Relaxed structures from a DFT study of interstitial O near the interface of amorphous ZrO2 on amorphous Al2O3

They can include metastable forms and reference structures, such as a clean host or a free molecule. Learned potentials proposed many of the starting structures, and made any amorphous part.

A periodic cell (Al52O159Zr40, charge +1, net moment 1 μB), relaxed in r2SCAN:
251
Lattice="11 0 0 0 11 0 0 0 23.5601" pbc="T T T"
Al 3.309 7.105 0.032
O 0.742 4.475 0.104
Zr 0.065 6.517 0.123
Zr 1.154 9.435 0.337
Zr 4.639 2.262 0.421
O 2.361 0.128 0.539
O 9.65 3.075 0.496
O 3.75 5.381 0.511
O 7.143 7.219 0.51
Zr 8.15 1.82 0.817
Zr 4.513 9.966 0.959
O 10.131 8.22 1.074
Zr 8.101 8.851 1.101
O 1.708 7.533 1.196
O 4.427 7.744 1.348
O 8.6 10.948 1.456
O 0.876 1.886 1.634
O 7.508 4.93 1.552
O 6.332 9.764 1.724
Zr 5.402 5.751 1.821
O 4.406 1.083 1.99
O 5.042 3.674 1.983
Zr 0.041 3.752 2.148
O 10.317 5.796 2.083
O 0.835 9.759 2.355
O 3.412 9.869 2.642
Zr 2.094 0.542 2.732
O 7.055 1.702 2.656
O 1.683 4.238 3.016
Zr 10.821 7.896 3.033
Zr 3.129 7.91 3.17
O 8.514 8.974 3.175
O 6.73 6.684 3.316
Zr 7.419 10.801 3.315
Zr 8.323 5.3 3.361
O 4.065 6.116 3.352
Zr 5.157 2.409 3.603
O 9.508 3.518 3.567
O 1.488 6.914 3.713
O 3.289 1.536 4.117
O 6.971 3.977 4.253
O 9.452 6.882 4.309
O 0.919 0.737 4.418
O 6.201 9.694 4.541
O 8.893 0.544 4.559
Zr 2.598 5.086 4.56
O 4.365 3.918 4.676
Zr 7.455 7.943 4.856
O 0.119 8.86 4.855
Zr 8.337 2.507 5.088
O 3.526 8.458 5.079
O 6.346 1.598 5.225
Zr 10.517 10.651 5.498
O 1.776 3.455 5.6
O 7.466 6.064 5.776
Zr 2.284 1.46 5.938
Zr 5.754 4.818 5.949
O 8.882 8.998 5.956
O 1.364 5.993 6.082
Zr 10.544 7.234 6.202
Zr 4.76 9.527 6.176
O 10.089 2.213 6.323
O 9.986 5.211 6.337
O 3.998 5.954 6.304
O 4.069 0.498 6.42
O 6.461 8.412 6.671
O 1.264 10.869 6.73
O 7.593 3.471 6.755
Zr 0.58 4.126 7.088
O 4.804 3.383 7.214
Zr 5.796 1.562 7.355
O 7.823 0.822 7.492
Zr 2.71 6.932 7.527
O 0.931 8.146 7.457
Zr 7.828 9.692 7.623
O 9.923 10.532 7.583
Zr 8.365 5.228 7.673
O 1.567 2.364 7.897
O 9.308 7.208 7.898
O 3.669 8.793 7.92
O 5.831 10.483 7.933
O 6.319 5.443 7.97
Zr 9.541 1.649 8.228
O 9.933 3.775 8.494
O 1.406 5.446 8.479
Zr 0.74 9.934 8.474
Zr 5.065 4.323 9.041
O 4.19 1.246 9.075
O 6.299 2.571 9.134
O 3.894 6.124 9.21
Zr 4.314 10.196 9.436
O 10.983 0.781 9.53
O 8.296 9.236 9.536
O 2.242 10.649 9.624
O 8.501 5.55 9.739
Zr 2.176 1.857 9.795
O 3.191 3.733 9.797
Zr 9.485 7.418 10.003
O 5.642 8.633 10.017
O 8.9 2.132 10.142
O 10.997 8.828 10.095
O 2.117 7.453 10.257
Zr 1.999 5.331 10.4
O 0.814 3.62 10.631
Zr 9.585 3.992 10.638
Zr 4.173 7.417 10.783
O 5.788 10.954 10.841
Zr 5.473 1.898 10.864
O 5.609 4.063 11.065
O 10.724 6.028 11.092
Zr 7.174 9.529 11.244
O 3.511 9.254 11.338
Zr 10.152 0.79 11.462
O 3.605 1.699 11.466
O 6.15 6.922 11.498
O 8.577 7.878 11.737
Zr 1.471 8.957 11.659
O 1.245 1.358 11.784
O 8.194 0.272 11.976
O 3.308 6.03 12.086
O 10.173 2.664 12.286
O 8.333 4.347 12.277
Al 0.887 3.104 12.38
O 10.901 10.075 12.38
Al 6.599 4.172 12.477
O 6.605 6.159 12.478
O 6.417 2.293 12.843
Al 2.721 1.178 12.913
Al 10.867 6.232 12.881
O 1.177 7.449 13.042
O 0.775 4.747 13.165
O 6.972 9.018 13.239
Al 7.823 7.362 13.308
O 2.1 10.441 13.445
Al 8.143 1.338 13.508
O 2.211 2.833 13.57
O 4.267 0.616 13.761
O 9.265 6.263 13.759
Al 2.873 6.582 13.763
O 9.808 0.716 13.911
O 3.637 8.197 14.107
Al 0.316 10.673 14.112
O 6.716 4.538 14.205
Al 5.586 1.6 14.32
Al 8.512 4.542 14.267
Al 3.613 10.011 14.429
O 8.655 2.785 14.499
O 6.974 0.522 14.627
O 4.491 5.879 14.586
Al 1.557 4.067 14.83
Al 6.872 9.765 14.851
O 6.883 7.254 14.97
O 0.854 1.175 15.122
Al 10.233 2.1 15.124
O 2.05 5.805 15.205
Al 4.993 7.549 15.175
O 10.828 3.852 15.442
Al 5.429 4.623 15.364
O 10.829 9.623 15.436
O 5.229 9.483 15.46
O 5.186 2.812 15.566
O 8.237 9.217 15.834
O 3.117 10.808 15.943
O 8.488 5.191 16.033
Al 2.21 1.325 16.234
O 2.389 3.179 16.171
Al 8.228 7.362 16.195
O 9.992 7.093 16.444
O 9.662 1.216 16.547
Al 10.273 5.186 16.633
Al 9.361 10.417 16.579
Al 0.09 8.448 16.723
O 4.358 7.323 16.823
Al 2.321 6.239 16.963
O 5.887 4.888 17.09
Al 4.373 10.302 17.188
Al 5.518 2.384 17.331
O 1.67 7.902 17.326
O 5.339 0.714 17.48
O 7.261 2.832 17.531
Al 7.671 4.626 17.532
O 0.773 5.48 17.505
O 7.362 7.184 17.729
Al 8.515 1.637 17.781
O 10.368 9.677 17.849
O 8.04 10.955 17.829
O 2.524 1.531 17.934
Al 2.562 3.373 17.957
Al 5.61 7.612 18.019
O 9.641 4.355 18.138
O 3.231 5.159 18.055
O 5.546 9.331 18.22
O 2.987 10.059 18.374
O 4.427 3.145 18.592
Al 4.929 4.958 18.653
Al 2.161 8.64 18.869
Al 6.903 10.22 18.92
O 1.201 3.522 19.127
Al 0.193 5.016 19.198
O 9.13 2.053 19.345
O 7.648 5.104 19.259
Al 2.702 0.487 19.441
O 5.321 6.565 19.375
Al 10.713 10.362 19.448
Al 8.021 6.956 19.488
O 0.873 0.622 19.725
O 9.748 6.866 19.665
O 7.666 8.838 19.744
Al 8.851 3.836 19.799
O 0.722 8.976 19.849
O 1.155 6.237 20.119
O 3.094 7.899 20.132
O 6.715 0.421 20.284
Al 1.012 2.288 20.382
O 5.377 4.411 20.45
O 2.763 1.97 20.479
Al 3.994 3.184 20.565
Al 0.035 7.538 20.591
O 9.465 10.778 20.593
Al 8.274 1.272 20.741
O 10.308 4.231 20.732
O 3.783 10.613 20.733
Al 2.72 6.289 20.963
O 7.881 3.053 21.101
Al 5.725 6.061 21.186
O 7.28 6.931 21.207
O 3.001 4.506 21.303
Al 5.289 0.287 21.44
Al 3.989 8.861 21.358
Al 7.256 8.674 21.453
O 5.087 2.212 21.583
O 5.672 9.353 21.745
Al 6.389 3.454 21.845
O 4.334 6.937 21.923
O 0.442 2.369 22.078
O 0.075 8.056 22.295
Al 9.524 10.611 22.342
O 8.453 0.988 22.512
Al 10.363 3.824 22.531
O 6.36 5.058 22.618
O 1.961 6.322 22.607
O 8.415 9.271 22.64
O 9.429 5.475 22.911
O 3.122 8.909 22.999
Al 2.496 4.521 23.075
O 0.064 10.937 23.082
O 5.133 0.373 23.215
O 2.761 2.751 23.404
Al 1.282 1.499 23.462
O 6.591 2.698 23.507
Al 7.77 5.683 23.486

A periodic cell (Al52O159Zr40, charge +2), relaxed in r2SCAN:
251
Lattice="11 0 0 0 11 0 0 0 23.5601" pbc="T T T"
O 0.693 4.502 0.141
Al 3.27 7.131 0.088
Zr 0.011 6.552 0.168
Zr 4.605 2.245 0.419
Zr 1.094 9.458 0.379
O 9.592 3.094 0.521
O 3.721 5.405 0.545
O 2.299 0.139 0.584
O 7.057 7.215 0.553
Zr 8.112 1.786 0.814
O 10.075 8.282 1.047
Zr 8.016 8.892 1.05
Zr 4.456 9.978 1.05
O 1.647 7.545 1.283
O 4.357 7.775 1.419
O 8.576 10.925 1.423
O 7.435 4.948 1.601
O 0.834 1.927 1.666
O 6.295 9.804 1.756
Zr 5.346 5.784 1.874
O 4.332 1.064 1.994
O 4.996 3.661 1.984
O 10.199 5.853 2.116
Zr 10.994 3.786 2.154
O 0.757 9.795 2.399
O 6.958 1.612 2.587
O 3.333 9.866 2.743
Zr 2.077 0.588 2.769
O 1.618 4.311 3.048
Zr 10.632 8.046 3.051
O 8.485 8.921 3.113
Zr 2.954 7.923 3.251
Zr 8.297 5.325 3.391
O 3.923 6.145 3.363
O 6.636 6.666 3.393
Zr 7.413 10.773 3.417
Zr 5.176 2.382 3.573
O 9.497 3.579 3.581
O 1.237 7.036 3.915
O 3.294 1.6 4.119
O 9.053 0.695 4.244
O 6.953 3.903 4.214
O 9.391 6.949 4.401
O 0.98 0.738 4.48
O 6.07 9.569 4.472
O 4.404 3.935 4.646
Zr 2.641 4.996 4.583
Zr 7.457 7.93 4.875
Zr 8.365 2.49 5.027
O 10.923 8.955 4.962
O 6.474 1.44 5.146
O 3.425 8.333 5.19
Zr 10.424 10.818 5.537
O 1.804 3.401 5.638
O 7.531 5.966 5.714
O 8.522 9.579 5.687
Zr 5.833 4.751 5.931
Zr 2.349 1.418 5.973
Zr 10.876 7.133 6.062
Zr 4.769 9.431 6.142
O 1.571 5.915 6.159
O 4.151 0.397 6.279
O 10.063 1.984 6.299
O 10.162 5.158 6.301
O 4.141 5.866 6.469
O 7.703 3.439 6.718
O 6.49 8.295 6.667
O 1.322 10.862 6.789
O 4.838 3.225 7.096
Zr 0.718 4.122 7.196
Zr 5.787 1.411 7.34
O 1.075 8.09 7.452
O 7.81 0.786 7.594
Zr 8.466 5.235 7.562
Zr 2.869 6.911 7.636
Zr 7.818 9.671 7.586
O 9.947 10.46 7.599
O 9.367 7.291 7.694
O 1.576 2.339 7.918
O 6.406 5.295 7.947
O 5.829 10.365 7.916
O 3.744 8.753 7.983
Zr 9.547 1.615 8.252
Zr 0.767 9.871 8.446
O 9.996 3.749 8.465
O 1.517 5.475 8.544
O 3.981 1.023 8.89
Zr 5.022 4.215 8.904
O 6.16 2.416 9.125
O 4.056 6.084 9.406
O 0.021 0.768 9.532
O 8.423 9.289 9.506
Zr 4.331 10.075 9.516
O 8.55 5.574 9.627
Zr 2.242 1.778 9.774
O 3.188 3.659 9.783
O 2.201 10.437 9.846
Zr 9.488 7.443 9.905
O 8.912 2.177 10.144
O 0.081 8.721 10.071
O 5.814 8.506 10.155
O 2.271 7.428 10.349
Zr 2.107 5.343 10.471
O 0.802 3.723 10.646
Zr 9.609 4.053 10.612
O 5.877 10.977 10.661
O 5.649 4.078 10.876
Zr 5.635 1.913 11.024
O 10.667 6.07 11.092
Zr 4.483 7.297 11.054
Zr 7.307 9.616 11.191
Zr 10.211 0.864 11.463
O 3.729 1.639 11.451
O 3.713 9.145 11.451
O 8.486 7.852 11.609
Zr 1.591 9.009 11.57
O 1.3 1.456 11.779
O 8.268 0.316 11.959
Al 6.535 4.902 12.048
O 3.272 5.958 12.224
O 6.201 6.597 12.221
O 10.171 2.761 12.282
O 8.206 4.484 12.258
O 10.966 10.125 12.312
Al 0.891 3.192 12.375
Al 2.765 1.247 12.911
O 6.521 2.054 12.886
Al 10.807 6.32 12.859
O 1.149 7.498 13.044
Al 7.599 7.372 13.127
O 0.706 4.816 13.215
O 6.996 9.114 13.18
O 2.14 10.487 13.42
Al 8.149 1.332 13.517
O 2.235 2.923 13.553
O 5.728 4.239 13.555
O 9.166 6.341 13.707
O 4.277 0.656 13.806
Al 2.695 6.657 13.788
O 9.852 0.761 13.874
Al 8.562 4.572 14.126
O 3.586 8.199 14.136
Al 0.348 10.684 14.077
Al 5.647 1.55 14.382
Al 3.623 10.034 14.428
O 8.668 2.828 14.458
O 6.738 4.642 14.497
O 7.051 0.492 14.739
O 4.37 5.858 14.727
Al 1.539 4.109 14.837
Al 6.886 9.725 14.84
O 6.803 7.29 14.887
O 0.886 1.21 15.096
Al 10.252 2.12 15.116
Al 4.954 7.562 15.159
O 1.971 5.854 15.257
O 5.218 9.487 15.431
O 10.836 9.646 15.406
O 10.834 3.854 15.479
Al 5.213 4.507 15.477
O 5.198 2.697 15.687
O 8.236 9.168 15.831
O 8.463 5.213 15.981
O 3.145 10.843 15.963
Al 8.224 7.301 16.086
Al 2.223 1.362 16.222
O 2.421 3.228 16.171
O 9.998 7.083 16.4
O 9.663 1.225 16.519
Al 10.251 5.203 16.63
Al 9.323 10.418 16.561
Al 0.069 8.462 16.696
O 4.315 7.298 16.807
Al 2.283 6.258 17.006
O 5.807 4.867 17.133
Al 4.335 10.297 17.227
O 1.639 7.919 17.351
Al 5.526 2.325 17.457
Al 7.615 4.672 17.505
O 0.732 5.501 17.548
O 7.255 2.846 17.571
O 5.373 0.641 17.707
O 7.348 7.105 17.653
Al 8.537 1.661 17.769
O 10.344 9.684 17.824
O 8.021 10.988 17.795
O 2.497 1.551 17.93
Al 2.526 3.389 17.98
Al 5.609 7.557 17.987
O 9.583 4.383 18.132
O 3.193 5.162 18.085
O 5.49 9.266 18.167
O 2.94 10.074 18.395
O 4.388 3.133 18.639
Al 4.885 4.946 18.705
Al 6.78 10.304 18.822
Al 2.11 8.653 18.902
O 1.139 3.541 19.132
Al 0.131 5.057 19.239
O 9.146 2.05 19.346
O 7.612 5.116 19.255
O 5.291 6.567 19.371
Al 7.994 6.984 19.45
Al 10.659 10.37 19.43
Al 2.637 0.514 19.452
O 7.6 8.875 19.631
O 0.813 0.642 19.712
O 9.723 6.862 19.656
Al 8.796 3.827 19.792
O 0.665 8.991 19.86
O 1.112 6.248 20.169
O 3.042 7.914 20.165
O 6.669 0.424 20.28
Al 0.919 2.304 20.394
O 2.683 2 20.487
O 5.316 4.431 20.482
Al 3.93 3.2 20.613
Al 10.989 7.554 20.617
O 9.418 10.766 20.583
Al 8.234 1.262 20.722
O 10.243 4.235 20.745
O 3.704 10.643 20.749
O 7.797 3.029 21.045
Al 2.676 6.311 21.018
Al 5.704 6.094 21.202
O 7.242 6.991 21.157
O 2.946 4.526 21.346
Al 7.217 8.738 21.35
Al 5.245 0.285 21.446
Al 3.934 8.87 21.396
O 5.027 2.215 21.606
O 5.624 9.376 21.677
Al 6.349 3.459 21.853
O 4.3 6.955 21.949
O 0.392 2.395 22.104
O 0.038 8.069 22.315
Al 9.49 10.614 22.336
O 8.429 1.003 22.494
Al 10.312 3.848 22.561
O 6.373 5.074 22.596
O 8.352 9.283 22.588
O 1.923 6.351 22.665
O 9.385 5.499 22.942
O 3.078 8.923 23.043
Al 2.456 4.543 23.123
O 0.028 10.952 23.082
O 5.066 0.34 23.225
O 2.722 2.767 23.43
Al 1.234 1.519 23.491
O 6.554 2.697 23.503
Al 7.728 5.686 23.543

A periodic cell (Al52O159Zr40, charge +2), relaxed in r2SCAN:
251
Lattice="11 0 0 0 11 0 0 0 23.5601" pbc="T T T"
O 0.693 4.502 0.141
Al 3.27 7.131 0.087
Zr 0.011 6.552 0.168
Zr 4.606 2.246 0.419
Zr 1.095 9.458 0.379
O 9.592 3.094 0.52
O 3.721 5.405 0.544
O 2.299 0.14 0.583
O 7.057 7.215 0.553
Zr 8.112 1.787 0.814
O 10.076 8.282 1.048
Zr 4.457 9.978 1.048
Zr 8.017 8.892 1.05
O 1.648 7.545 1.281
O 4.358 7.776 1.417
O 8.576 10.925 1.423
O 7.436 4.948 1.601
O 0.834 1.927 1.665
O 6.295 9.803 1.755
Zr 5.347 5.785 1.873
O 4.332 1.066 1.994
O 4.996 3.662 1.984
O 10.2 5.853 2.116
Zr 10.994 3.786 2.155
O 0.758 9.794 2.399
O 6.958 1.613 2.586
O 3.334 9.868 2.741
Zr 2.077 0.588 2.769
O 1.619 4.31 3.048
Zr 10.633 8.044 3.052
O 8.485 8.922 3.114
Zr 2.955 7.923 3.248
Zr 8.297 5.325 3.392
O 3.924 6.146 3.362
O 6.636 6.667 3.393
Zr 7.412 10.774 3.414
Zr 5.175 2.384 3.574
O 9.496 3.578 3.581
O 1.239 7.034 3.912
O 3.294 1.6 4.12
O 9.05 0.693 4.247
O 6.952 3.904 4.215
O 9.392 6.949 4.401
O 0.979 0.738 4.479
O 6.071 9.572 4.473
O 4.402 3.937 4.646
Zr 2.639 5 4.583
Zr 7.457 7.931 4.875
Zr 8.364 2.49 5.028
O 10.926 8.954 4.962
O 6.471 1.442 5.146
O 3.425 8.337 5.186
Zr 10.424 10.817 5.538
O 1.803 3.404 5.638
O 7.53 5.967 5.715
O 8.526 9.574 5.691
Zr 5.83 4.754 5.931
Zr 2.348 1.42 5.972
Zr 10.872 7.134 6.067
Zr 4.768 9.432 6.142
O 1.568 5.918 6.16
O 4.149 0.399 6.28
O 10.063 1.985 6.299
O 10.16 5.158 6.302
O 4.139 5.869 6.469
O 7.702 3.439 6.718
O 6.489 8.296 6.667
O 1.321 10.863 6.789
O 4.837 3.227 7.095
Zr 0.717 4.122 7.196
Zr 5.786 1.413 7.339
O 1.074 8.091 7.454
O 7.809 0.786 7.591
Zr 8.464 5.234 7.563
Zr 2.866 6.912 7.639
Zr 7.816 9.671 7.587
O 9.947 10.462 7.601
O 9.367 7.29 7.696
O 1.577 2.34 7.918
O 6.404 5.296 7.946
O 5.828 10.367 7.916
O 3.743 8.754 7.982
Zr 9.546 1.615 8.251
Zr 0.766 9.873 8.447
O 9.996 3.749 8.465
O 1.515 5.475 8.545
O 3.982 1.025 8.893
Zr 5.021 4.215 8.904
O 6.16 2.417 9.124
O 4.056 6.084 9.406
O 0.021 0.769 9.533
O 8.422 9.288 9.506
Zr 4.331 10.075 9.516
O 8.549 5.574 9.628
Zr 2.24 1.778 9.776
O 3.187 3.66 9.784
O 2.201 10.438 9.846
Zr 9.487 7.443 9.906
O 8.912 2.176 10.144
O 0.08 8.723 10.071
O 5.812 8.507 10.155
O 2.27 7.429 10.346
Zr 2.104 5.343 10.472
O 0.802 3.722 10.646
Zr 9.608 4.052 10.611
O 5.876 10.977 10.663
O 5.649 4.079 10.875
Zr 5.631 1.914 11.022
O 10.668 6.07 11.091
Zr 4.482 7.297 11.054
Zr 7.306 9.616 11.192
Zr 10.21 0.863 11.463
O 3.726 1.64 11.453
O 3.711 9.144 11.451
O 8.486 7.852 11.61
Zr 1.59 9.009 11.57
O 1.298 1.455 11.78
O 8.267 0.315 11.96
Al 6.535 4.902 12.046
O 3.27 5.959 12.223
O 6.2 6.598 12.22
O 10.17 2.76 12.282
O 8.206 4.483 12.257
O 10.966 10.124 12.312
Al 0.89 3.192 12.376
Al 2.763 1.246 12.912
O 6.52 2.055 12.885
Al 10.806 6.319 12.859
O 1.147 7.497 13.044
Al 7.598 7.372 13.127
O 0.706 4.816 13.214
O 6.995 9.113 13.181
O 2.139 10.486 13.421
Al 8.148 1.332 13.517
O 2.234 2.922 13.554
O 5.728 4.24 13.553
O 9.166 6.34 13.707
O 4.275 0.655 13.807
Al 2.693 6.657 13.788
O 9.851 0.761 13.873
Al 8.562 4.572 14.126
O 3.584 8.197 14.137
Al 0.347 10.683 14.077
Al 5.646 1.55 14.381
Al 3.623 10.033 14.429
O 8.667 2.828 14.457
O 6.737 4.638 14.496
O 7.05 0.493 14.739
O 4.37 5.856 14.727
Al 1.538 4.108 14.838
Al 6.885 9.727 14.84
O 6.804 7.286 14.886
O 0.886 1.208 15.097
Al 10.251 2.119 15.116
Al 4.953 7.56 15.158
O 1.97 5.853 15.257
O 5.218 9.486 15.429
O 10.834 9.645 15.406
O 10.833 3.853 15.478
Al 5.213 4.508 15.478
O 5.197 2.697 15.687
O 8.234 9.167 15.831
O 8.462 5.212 15.981
O 3.144 10.842 15.963
Al 8.223 7.3 16.085
Al 2.222 1.361 16.223
O 2.419 3.227 16.171
O 9.998 7.082 16.399
O 9.663 1.224 16.518
Al 10.25 5.202 16.629
Al 9.322 10.417 16.56
Al 0.068 8.461 16.695
O 4.317 7.298 16.806
Al 2.281 6.257 17.006
O 5.808 4.866 17.134
Al 4.333 10.297 17.229
O 1.639 7.918 17.35
Al 5.525 2.325 17.457
Al 7.616 4.67 17.506
O 0.73 5.5 17.549
O 7.254 2.845 17.572
O 5.372 0.641 17.707
O 7.349 7.104 17.653
Al 8.536 1.66 17.769
O 10.343 9.683 17.824
O 8.02 10.987 17.795
O 2.497 1.55 17.931
Al 2.525 3.388 17.981
Al 5.61 7.557 17.986
O 9.58 4.381 18.13
O 3.192 5.162 18.085
O 5.49 9.265 18.167
O 2.939 10.074 18.396
O 4.387 3.133 18.639
Al 4.885 4.946 18.706
Al 6.779 10.303 18.822
Al 2.109 8.652 18.901
O 1.138 3.541 19.132
Al 0.129 5.058 19.239
O 9.145 2.049 19.346
O 7.611 5.115 19.256
O 5.291 6.567 19.371
Al 10.659 10.369 19.429
Al 2.636 0.513 19.453
Al 7.994 6.983 19.45
O 7.6 8.874 19.631
O 0.812 0.641 19.713
O 9.724 6.859 19.656
Al 8.795 3.826 19.792
O 0.665 8.99 19.86
O 1.112 6.248 20.169
O 3.042 7.914 20.164
O 6.669 0.423 20.28
Al 0.918 2.304 20.394
O 2.683 2 20.488
O 5.316 4.431 20.482
Al 3.93 3.2 20.613
Al 10.988 7.554 20.616
O 9.418 10.765 20.584
Al 8.234 1.261 20.721
O 10.242 4.235 20.745
O 3.704 10.642 20.749
O 7.796 3.028 21.045
Al 2.676 6.311 21.017
Al 5.705 6.094 21.202
O 7.242 6.99 21.157
O 2.946 4.526 21.346
Al 5.245 0.284 21.446
Al 7.217 8.738 21.35
Al 3.934 8.87 21.395
O 5.026 2.215 21.606
O 5.624 9.375 21.679
Al 6.349 3.459 21.852
O 4.3 6.954 21.949
O 0.392 2.395 22.104
O 0.037 8.069 22.314
Al 9.49 10.614 22.336
O 8.43 1.003 22.494
Al 10.312 3.848 22.561
O 6.373 5.074 22.596
O 8.352 9.283 22.589
O 1.923 6.351 22.664
O 9.385 5.499 22.942
O 3.078 8.923 23.042
Al 2.456 4.543 23.122
O 0.028 10.952 23.082
O 5.066 0.341 23.225
O 2.722 2.767 23.43
Al 1.234 1.519 23.491
O 6.554 2.698 23.502
Al 7.729 5.686 23.543
